DFT results

Calculations on monoclinic Cs6RbKCu4P4 (space group Cm) with GGA-PBEsol yield a computed band-gap energy of 0.7 eV. With GGA-PBEsol, we obtain for SrPbBi2 (space group P4/mmm) (on the lattice of SrGaBi2) a computed band-gap energy of 0.0 eV. Calculations on monoclinic Mg6S4SeTe (space group Cm) with r²SCAN+rVV10 yield a computed band-gap energy of 2.4 eV. Calculations on tetragonal Na5PO4Te (space group P4/nmm) (fixed Ag5PO4Te cell) with BEEF-vdW yield a computed band-gap energy of 3.3 eV. Calculations on monoclinic Cu2CdSnO4 (space group C2) with LDA+U yield a computed band-gap energy of 0.5 eV. Calculations on tetragonal Nb2VCr (space group P4/mmm) (fixed Nb2VMo cell) with vdW-DF3-opt1 yield a computed band-gap energy of 0.0 eV. Calculations on orthorhombic In5Ga2P5As2 (space group Imm2) with HSE yield a computed band-gap energy of 1.2 eV. Calculations on Sr2CaMgCu4Sb4 (space group C2/m) (+0.5% biaxial strain in the (001) plane) with HSE yield a computed band-gap energy of 0.0 eV. With r²SCAN, we obtain for trigonal KCaSbCl6 (space group P312) a computed band-gap energy of 3.9 eV. Calculations on trigonal InCuTiCl6 (space group P312) (under biaxial strain of +1.5% in the (0001) plane, other dimensions fixed) with HSE yield a computed band-gap energy of 1.5 eV. With r²SCAN+D3(BJ), we obtain for monoclinic BiSbSe4 (space group C2/m) (remark: doubtful: it relaxed to a cell whose proportions differ from the given one's by over 8%) a computed band-gap energy of 0.0 eV. With optB88-vdW, we obtain for C12H12N2Te2 (space group P-1) (+1.5% uniaxial strain along [001]) a computed band-gap energy of 1.3 eV. Calculations on rhombohedral MgZn6Te7 (space group R3m) (biaxial ε∥ = +2.25%, (11-20) plane) with Hartree-Fock (remark: doubtful: the k-mesh, or the interpolation on it, may be too coarse) yield a computed band-gap energy of 8.1 eV. With DFT-LDA, we obtain for trigonal TlGeP (space group P3m1) a computed band-gap energy of 0.0 eV. With DFT-LDA, we obtain for rhombohedral PbSiC3 (space group R3m) a computed band-gap energy of 0.0 eV. With HSE06+D3(BJ), we obtain for monoclinic TaPtS4 (space group P2/m) a computed band-gap energy of 0.0 eV. Calculations on tetragonal Pt2SSe (space group P-4m2) with LDA (VWN) (remark: doubtful: the gap is so narrow that the bands may be crossed or inverted) yield a computed band-gap energy of 0.1 eV. With r²SCAN-L, we obtain for cubic TiCr2 (space group Fd-3m) a computed band-gap energy of 0.0 eV. With HSE, we obtain for Sr2MgH6 (space group P-3m1) (+1% uniaxial strain along [11-20]) a computed band-gap energy of 3.7 eV. With rVV10, we obtain for tetragonal NbF4 (space group I4/mmm) (biaxial ε∥ = +3%, (001) plane) a computed band-gap energy of 0.0 eV. With GAM, we obtain for SrPtCu4 (space group P-6m2) a computed band-gap energy of 0.0 eV. Calculations on cubic LuNi4Cu3O12 (space group Im-3) with HSE yield a computed band-gap energy of 0.0 eV. With DD-RSH-CAM, we obtain for triclinic C14H4Br6N4 (space group P-1) a computed band-gap energy of 4.3 eV. Calculations on HCl (space group Fm-3m) (at 1.5 GPa) with HSE12 yield a computed band-gap energy of 0.0 eV.